## Rb2CF6 (space group I-42m)
r²SCAN results
magnetic moment per atom: 0.00 μB/atom

## Ba4Bi2Te (space group I-42d, tetragonal)
r2SCAN+rVV10 results
magnetic moment per atom: 0.00 μB/atom